Computed values

HfTa2C2 (P63mc) (no spin) was studied in r²SCAN, where its volume equals 13.3 Å³/atom. Within r²SCAN+rVV10, RuAu8Sb7F48 (P-1, no. 2) is found to have a volume of 14.8 Å³/atom.